According to DFT-r2SCAN, the nitrogen–vacancy complex (N_O–V_La) in hexagonal La2O3 in P-3m1 (charge +2, at a 4-fold site of O, C1 symmetry, atom: the defect's N, with 2 O and 1 La as neighbours) has a single-atom spring constant k_max along the stiffest direction with all other atoms clamped of 55.2 eV/Å², an intermediate principal value of the onsite force-constant tensor Φ_ii (all other atoms clamped) of 47.2 eV/Å² and an on-site force constant along the softest direction (all other atoms fixed) of 1.66 eV/Å².